{"formula": "MgMnGe", "sg": "P4/nmm, #129", "case": "(001) surface plane, 6.4 Å thick film", "xc": "DFT-PBE", "electronic density of states near the Fermi level (within about 0.2 eV) [states/eV per atom]": 0.578, "largest single-site spin moment (m_max) [Bohr magnetons]": 2.257}